Simulation summary

Within HSE, Ag3PSe4 (I-42m) is found to have a median energy of the optical transitions of 5.265 eV. Within r2SCAN+rVV10, SnSe (P21/m) is found to have a median energy of the optical transitions of 2.340 eV. monoclinic SnMgPbSe3 (C2, #5) was studied in r²SCAN, where its median energy of the optical transitions equals 3.123 eV. monoclinic Al4CdAs4S (Cm, #8) was studied in HSE, where its median energy of the optical transitions equals 5.372 eV.